an extra Cd atom in amorphous Si3N4, charge 0, mean over cells by r²SCAN (remark: a learned potential made the glass; the guest binds to a flaw of the glass in some cells) → q_Bader(Cd) at the starting point of migration 0.91 e, net spin moment at the start of migration 0.0 μ_B, distance from Cd to its nearest atom at the start of migration 2.22 Å, network deformation energy of the glass in the initial configuration of the diffusion hop 3.96 eV
TaB2 in P6/mmm, Cd migration by the vacancy mechanism, on Ta's site, paired with a vacancy of Ta by r²SCAN (remark: a structure wasn't relaxed in its final electronic state) → Q_B(Cd, TS) from Bader charge analysis 0.60 e, magnetic moment of Cd at the transition state 0.05 μ_B, saddle-point relaxation volume 7.9 Å³, shortest Cd-B interatomic distance at the saddle point 2.31 Å, shortest Cd-Ta interatomic distance at the saddle point 2.62 Å